Simulation summary

r2SCAN meta-GGA run on monoclinic CrTi₂Te₄(1 1 0) surface (C2/m), 3.6 Å thick film (remark: doubtful: it includes the strain energy of another functional's geometry) finished: surface energy = 0.29 J/m2
HSE06 hybrid DFT run on tetragonal Zr₃PdZn₂(1 1 0) surface (P4/mmm), 9.4 Å thick film finished: density of states within about 0.2 eV of the Fermi level = 0.806 states/eV per atom
GGA-PBEsol run on Sr3B2O6 (R-3c), Ge substituting for B, 1 in 8 finished: substitution energy = 4.12 eV
r2SCAN meta-GGA run on orthorhombic Ba₂PdO₃(0 0 1) surface (Immm), 13.2 Å thick film finished: electron affinity = 2.00 eV
r2SCAN-L run on B11 TiAu finished: density of states within about 0.4 eV of the Fermi level = 0.584 states/eV per atom
r2SCAN-L run on monoclinic Ti₂CoCu₃Al₂ (Pm), Hg(Al) defect (5-fold site), 1 in every 8 substituted (remark: doubtful: it includes the strain energy of another functional's geometry) finished: substitution energy = 1.59 eV
SOGGA run on In6GaAs7 (I-4m2), neutral Li interstitial, 28-atom cell, from the pure elements (remark: doubtful: it includes the strain energy of another functional's geometry) finished: defect formation energy = -0.25 eV
GGA-PBEsol run on tetragonal Cu₂CdSiS₄(1 0 0) surface (I4̄2m), 13.5 Å thick film finished: ionization energy = 5.84 eV
r2SCAN meta-GGA run on inverse spinel MgIn₂O₄ (Imma), Cd(In) defect (6-fold site), 1 in every 8 substituted finished: net spin moment of the cell = 1 μB, largest spin moment on one atom = 0.195 μB
HSE06 hybrid DFT run on trigonal BaMgBiH(112̄0) surface (P3m1), 9.6 Å thick film finished: computed smallest direct gap = 2.037 eV
HSE06 hybrid DFT run on trigonal In₂PSb(101̄0) surface (P3̄m1), 3.4 Å thick film (remark: doubtful: it includes the strain energy of another functional's geometry) finished: surface energy = 0.43 J/m2
HSE06 hybrid DFT run on tetragonal Cs₂CaI₄(1 0 0) surface (I4/mmm), 9.1 Å thick film finished: ionization energy = 5.92 eV
revPBE0 run on Cs2MgBr4 (I4/mmm) finished: volume = 39.5 Å³/atom
PET-OMat-S (machine-learned potential) run on tetragonal Sr₄Au₂N (I4/mmm), neutral Au(Sr) defect (14-fold site), 35 atoms per supercell, pure elements as reference finished: defect formation energy = 0.55 eV
PET-MAD-S 1.6 (machine-learned potential) run on monoclinic Pd₃Au₂SnAs₂ (Cm) (remark: doubtful: it relaxed to a cell whose proportions differ from the given one's by over 8%) finished: bulk modulus = 85 GPa
r2SCAN meta-GGA run on TiCo5 (Cmmm) (remark: doubtful) finished: lattice constant a = 3.491 Å, lattice constant b = 10.98 Å, lattice constant c = 3.571 Å, density = 8.306 g/cm³, mean distance to the nearest neighbour = 2.443 Å, shortest distance between two atoms = 2.415 Å